[DD-RSH-CAM] ordered Ga₀.₁₂₅Al₀.₈₇₅N [Cm, no. 8], ruthenium at an interstitial site (Ruᵢ), alloy with ordered site occupancies: distance from the Ru atom to its nearest neighbour, N (charge +3) = 2.01 Å, distance from the Ru atom to its nearest neighbour, N (charge +2) = 2.14 Å, distance from the Ru atom to its nearest neighbour, N (charge +1) = 2.15 Å, distance from the Ru atom to its nearest neighbour, N (charge 0) = 2.03 Å, distance from the Ru atom to its nearest neighbour, N (charge -1) = 2.01 Å, distance from the Ru atom to its nearest neighbour, N (charge -2) = 2.07 Å
[LAK ΔSCF on r2SCAN geometries] amorphous HfO2 and amorphous SiO2 between TiN(001) electrodes with 1.7 more O per nm², mean line of the regular Ti atoms inside the electrode in a stack (remark: one small model of the interface): core-level Ti 2p3/2 binding energy (from the Fermi level, calibrated to one measured line) = 455.00 eV
[ωB97M-V//r2SCAN+rVV10] bulk crystalline MgCl₂ [R-3m], etch reaction MgCl2(s) + CH3CN(g) → MgCl2(CH3CN)(g) (remark: only r2SCAN+rVV10 has a lab check's verdict): overall reaction energy per atom removed = 1.62 eV
[r2SCAN on r2SCAN+rVV10 geometries] Mo(110) surface with a 1/2 ML (2×1) oxygen overlayer in threefold sites, reacted HCOOH (split into CHO2 (on Mo) and H (on O)), at a coverage of 0.89/nm² (remark: other products may be lower): work function with the adsorbate = 4.56 eV
[binary-encounter-Bethe (BEB) theory on Hartree-Fock orbitals with an ωB97M-V threshold] gaseous GaCl3(OH2), name: aquatrichlorogallium (remark: not checked against measurements): total electron-impact ionization cross section at 100 eV = 13.4 Å², total electron-impact ionization cross section at 200 eV = 10.8 Å², total electron-impact ionization cross section at 500 eV = 6.49 Å², total electron-impact ionization cross section at 1000 eV = 4.01 Å²
[r2SCAN+rVV10] O vacancy in the vicinity of the a-SiO₂/a-Al₂O₃ interface, 6.1 Å into the amorphous SiO2 from interface 1, total charge 0, reaction: among the atoms of Si-Si + H2, a step that breaks H-H and forms Si-H and Si-H (remark: one path at one site in one model; may include a change elsewhere in the stack; not checked against measurements): reaction energy (final less initial state) = -2.91 eV
[HSE06 ΔSCF on r2SCAN geometries] IGZO [P2/m, no. 10], magnesium–tungsten defect pair (Mg_Zn–W_In), Ga and Zn ordered in rows, charge +3, on the In site with 6 O at 2.15 to 2.21 Å, atom: Mg with 5 O at 1.95 to 2.12 Å, part of the defect (remark: such values missed their lab check, which had only other elements; the frozen core may make Mg's shifts 10 to 20% too large): core-level Mg 2p binding-energy shift (relative to Mg on Zn's site at charge 0) = 0.93 eV
[ωB97X-D3(BJ)] transition state of the gas-phase protolysis IrCp(CO)2 + HI → IrI(CO)2 + CpH, on the singlet potential energy surface: Ir-C distance (breaking bond) = 2.25 Å, Ir-C Mayer bond order (breaking bond) = 1.78, H-I distance (breaking bond) = 2.08 Å, H-I Mayer bond order (breaking bond) = 0.46, Ir-I distance (forming bond) = 3.67 Å, Ir-I Mayer bond order (forming bond) = 0.14